Simulation summary

zinc-blende aluminum phosphide | DFT (r2SCAN) | harmonic average of the effective mass of holes over crystal directions: 0.365 m₀ | T_m: 2233 K; vs experiment: melting point 2550 °C (cubic)
HfWO5 (I4mm, tetragonal) | DFT (PBE) (remark: doubtful) | harmonic average of the effective mass of holes over crystal directions: 1.626 m₀
8H-zinc sulfide (P6_3mc, hexagonal) | DFT-LDA | harmonic average of the effective mass of holes over crystal directions: 0.375 m₀; vs experiment: ZnS (phase not stated): hole mass 0.57 m_e (weighted average)
ordered Al0.5In1.5O3 (R3, rhombohedral), (10-10) plane strained biaxially by -3%, remaining dimensions unchanged | DFT (PBE) (remark: doubtful) | harmonic average of the effective mass of holes over crystal directions: 2.093 m₀ | energy relative to the unstrained structure: 26.96 meV per atom
Cs2PdF6 (Fm-3m), on the lattice of Rb2PdF6 | DFT-LDA | harmonic average of the effective mass of holes over crystal directions: 2.146 m₀
Al2InGa3As6 (P31m), +1.6% biaxial strain in the (0001) plane, other dimensions held | DFT (PBEsol) (remark: doubtful: the gap is so narrow that the bands may be inverted) | harmonic average of the effective mass of holes over crystal directions: 0.076 m₀
SrBiCuS3 (Cmcm, orthorhombic) | DFT (PBEsol) (remark: doubtful) | harmonic average of the effective mass of holes over crystal directions: 1.445 m₀
ordered CaMg0.5Zn1.5O3 (R3, rhombohedral), ε_biax = -3% in the (0001) plane | DFT (PBEsol) | harmonic average of the effective mass of holes over crystal directions: 1.862 m₀
HfZr2S6 (P-3m1, trigonal), shear strain of +1.5% between the [1-100] and [11-20] directions | rev-vdW-DF2 | harmonic average of the effective mass of holes over crystal directions: 0.697 m₀ | energy relative to the unstrained structure: 0.893 meV per atom | shear stress component: 0.841 GPa
Cd5HgS6 (P3m1, trigonal), shear strain of +3.38% between the [0001] and [11-20] directions | DFT-LDA | harmonic average of the effective mass of holes over crystal directions: 0.216 m₀ | energy relative to the unstrained structure: 1.310 meV per atom | shear stress component: 0.506 GPa
WGeO4 (Pnna, orthorhombic), (010) plane strained biaxially by +1%, remaining dimensions unchanged | DFT (PBE) (remark: doubtful) | harmonic average of the effective mass of holes over crystal directions: 3.104 m₀
ordered Sn0.75Si0.25O2 (Cmmm, orthorhombic), ε_biax = +1% in the (100) plane | GLLB-SC | harmonic average of the effective mass of holes over crystal directions: 1.588 m₀